hybrid DFT (HSE06) run on Zr₆Ba₂O₁₃ (space group C2/m), V(Zr)× defect (site 2 of 3), 42-atom supercell, elemental reference states (remark: doubtful: it includes the strain energy of another functional's geometry) finished: formation energy = -0.32 eV
DFT (r2SCAN) run on Pd₂PtBa (space group C2/m) finished: density of states within about 0.4 eV of the Fermi level = 0.571 states/eV per atom
N12 run on YSr₄Se₅ (space group I4/m), Hf(Sr) defect, 1 out of 16 finished: substitution energy = 3.09 eV
hybrid DFT (HSE06) run on RaPdO2 (space group Cmcm), P substituting for O, 1 in 16 finished: lattice constant a = 6.053 Å, lattice constant b = 9.431 Å, lattice constant c = 5.412 Å, mean distance from the doped site to its 2 nearest neighbours = 2.240 Å, change in volume per atom = 3.335 %
r²SCAN+rVV10 run on Cs₂IBr₃F₂ (space group I4mm) finished: formation energy = -1.70 eV/atom
r²SCAN+D3(BJ)-ATM run on GaZnPdRh (space group P4mm), Rh(Pd)× defect, supercell size: 32 atoms finished: density of states within about 0.4 eV of the Fermi level = 0.289 states/eV per atom
DD-r²SCANH run on 1T-PtS2 (space group P-3m1) finished: calculated widest gap near the Fermi level = 1.072 eV, calculated gap between filled and empty levels = 1.072 eV [lab value: band gap = 0.95 eV (layer-type structure)]
PET-OMat-S (machine-learned potential) run on CoB (space group I4₁/amd), Fe(Co) defect, 1 out of 16 finished: substitution energy = 0.07 eV
PET-OMat-S (machine-learned potential) run on Li2ZnSiS4 (space group I-4) finished: volume = 19.8 Å³/atom
PET-OMat-S (machine-learned potential) run on AgScSrSSe₂ (space group Cmcm) (remark: without LO-TO splitting) finished: highest zone-center phonon = 272 cm-1
hybrid DFT (HSE06) run on HfGe₂ (space group C2/c), Ta(Hf) defect, 1 out of 10 finished: substitution energy = 1.45 eV
hybrid DFT (HSE06) run on 2H-WSe₂, Cr(W) defect, 1 out of 8 (remark: doubtful: it includes the strain energy of another functional's geometry) finished: substitution energy = 1.69 eV
r²SCAN+rVV10 run on GeSeTe (space group P3m1), 2D sheet, number of layers: 3 (remark: doubtful) finished: work function = 5.33 eV
HISS+SOC run on Co4Hf2Si3Ge (space group Amm2) (remark: doubtful: it includes the strain energy of another functional's geometry) finished: energy of mixing from Co2HfSi2 and Co2HfGe2 in the I4/mmm structure = 0.891 meV/atom
AM05 run on AuGa (space group Pnma) finished: density of states within about 0.4 eV of the Fermi level = 0.259 states/eV per atom
DFT (r2SCAN) run on Ba₃Ge₂Te₆ (space group I4/mmm) finished: density of states within about 0.4 eV of the Fermi level = 0.244 states/eV per atom
DFT (PBEsol) run on YFeB (space group P4/nmm), neutral Y vacancy, 24-atom cell finished: density of states within about 0.4 eV of the Fermi level = 0.962 states/eV per atom, spin polarisation near the Fermi level = -20.89 %, net spin moment of the cell = 4.727 μB, largest spin moment on one atom = 0.754 μB
DFT (r2SCAN) run on NaFeS2O8 (space group C2/m), Ru substituting for Fe, 1 in 4 (remark: not the ground state; doubtful) finished: lattice constant c = 7.088 Å
SG4 run on Sn₂Al₂GaRhSc₃(0 1 0) slab (space group Amm2), 12.0 Å slab (remark: doubtful: it includes the strain energy of another functional's geometry) finished: surface energy = 1.24 J/m2
DFT (LDA) run on V₃Si₂(1 0 0) slab (space group P4/mbm), 12.6 Å slab finished: work function = 4.41 eV
HISS+SOC run on Zn₂Cs₂STe₂(1 1 0) slab (space group C2/m), 8.2 Å slab finished: calculated smallest direct gap = 3.149 eV
HISS run on Pt₃Ti(1 0 0) slab (space group I4/mmm), 7.8 Å slab finished: density of states within about 0.2 eV of the Fermi level = 0.430 states/eV per atom
hybrid DFT (HSE06) run on AlGa₃Ba(1 0 0) slab (space group I4mm), 13.6 Å slab (remark: doubtful) finished: density of states within about 0.2 eV of the Fermi level = 0.374 states/eV per atom
DFT (PBEsol) run on Cu₈AgPt₃(0 0 1) slab (space group C2/m), 19.2 Å slab (remark: doubtful: the cells may differ in a second way, such as a distortion that only some of them made, so their differences needn't come from the stated change) finished: work function = 5.04 eV